{"compound": "(11-20)-oriented trigonal MgCd3SeTe3 surface", "space_group": "P3m1, trigonal", "system": "11.3 Å film", "method": "PBEsol", "E_surf [J/m^2]": 0.25}
{"compound": "hexagonal Sc3Ru2In3", "space_group": "P-62m, hexagonal", "method": "vdW-DF-cx", "electronic density of states near the Fermi level (within about 0.4 eV) [states/eV per atom]": 0.706}
{"compound": "RhMn3Te8", "space_group": "R-3m", "system": "sheet, 2 layers", "method": "rVV10", "electronic density of states near the Fermi level (within about 0.2 eV) [states/eV per atom]": 0.419, "spin polarization near EF [%]": 15.21, "highest spin moment of any atom [Bohr magnetons]": 3.065}
{"compound": "NbPtCu4", "space_group": "F-43m", "system": "Au substituting for Cu, 1 in 16", "method": "PBEsol", "energy of substitution [eV]": 0.54}
{"compound": "monoclinic Mg3Au2InGe3", "space_group": "Cm, monoclinic", "method": "PBEsol", "crystal density [g/cc]": 7.348, "mean nearest-neighbour distance [Å]": 2.654, "lattice parameter a [Å]": 12.00, "unit-cell parameter b [Å]": 3.944, "lattice constant c [Å]": 8.493, "lattice angle β of the conventional cell [°]": 115.9}
{"compound": "SrLa3Rh8", "space_group": "R3m", "method": "BEEF-vdW", "electronic density of states near the Fermi level (within about 0.4 eV) [states/eV per atom]": 0.812}
{"compound": "monoclinic CoPtCu3", "space_group": "Cm, monoclinic", "method": "r²SCAN+rVV10", "electronic density of states near the Fermi level (within about 0.4 eV) [states/eV per atom]": 0.474, "spin polarization near EF [%]": -34.94, "highest spin moment of any atom [Bohr magnetons]": 2.011}
{"compound": "tetragonal Ru2Al3", "space_group": "I4/mmm, tetragonal", "system": "Pt-on-Ru substitution (PtRu), 1 in 10", "method": "PBEsol", "electronic density of states near the Fermi level (within about 0.4 eV) [states/eV per atom]": 0.245}
{"compound": "(010)-oriented orthorhombic Sc7Co2S2 surface", "space_group": "Imm2, orthorhombic", "system": "6.8 Å film", "method": "r²SCAN+rVV10", "E_surf [J/m^2]": 2.17}
{"compound": "TaWS3Se", "space_group": "P1", "system": "Bi substituting for Se (next to 2 Ta and 1 W), 1 in 4", "method": "SOGGA", "remark": "doubtful: it includes the strain energy of another functional's geometry", "energy of substitution [eV]": 1.44}
{"compound": "orthorhombic Mn3Ir4Ga", "space_group": "Pmmm, orthorhombic", "method": "PBEsol+DMFT", "largest lasting magnetic moment of any d shell in the paramagnetic regime [Bohr magnetons]": 2.849, "largest instantaneous d-shell magnetic moment [Bohr magnetons]": 3.197}
{"compound": "(010)-oriented monoclinic Bi3AsSe2 surface", "space_group": "C2/c, monoclinic", "system": "13.8 Å film", "method": "PBEsol", "WF [eV]": 3.78}
{"compound": "(11-20)-oriented trigonal MgYCuP2 surface", "space_group": "P3m1, trigonal", "system": "4.0 Å film", "method": "PBEsol", "E_surf [J/m^2]": 1.04}
{"compound": "(111)-oriented cubic Rb2RuI6 surface", "space_group": "Fm-3m, cubic", "system": "6.4 Å film", "method": "PBEsol", "WF [eV]": 5.31}
{"compound": "Rb2RhF6", "space_group": "P-3m1", "method": "HSE06", "magnetic moment [μB per atom]": 0.11}
{"compound": "(11-20)-oriented rhombohedral InAl2BAs4 surface", "space_group": "R3m, rhombohedral", "system": "9.8 Å film", "method": "PET-OMAD-S (machine-learned potential)", "E_surf [J/m^2]": 0.44}